{"compound": "TiTaSi3C5", "space_group": "Cm", "method": "r²SCAN", "average bond length from Ti to its 4 closest atoms [Å]": 2.050, "average bond length from Ta to its 4 closest atoms [Å]": 2.068}